the reaction Ti(CH3CH(CH2)O)(CH3CH(CH3)O)3* → Ti(CH3CH(CH3)O)3* + CH3CH(CH2)O* on Si/Ti-terminated Ti5Si3(0001) / rev-vdW-DF2 (remark: the program warned about an electronic state; the barrier may be too low, as DFT didn't follow the whole path) / Ti-O distance in the transition state (breaking bond) 2.70 Å / magnitude of the transition state's imaginary frequency (rigid slab) 63 cm-1 / net Bader charge on the adsorbate in the transition state -1.21 e / zero-point correction to the forward barrier 0.01 eV